DFT results

A Ga atom (bonded to 5 O; 3.92 Å from the defect) at an O vacancy (charge +2; the missing O was bonded to 2 In and 1 Ga; nearest metals In at 2.3 Å, Ga at 2.9 Å, In at 3.0 Å, Ga at 3.7 Å and Ga at 3.8 Å) in a-InGaZnO4 was studied in HSE06 on r2SCAN geometries (remark: such values missed their lab check; a learned potential made the glass), where its quadrupole coupling C_Q of ⁷¹Ga equals 18.7 MHz.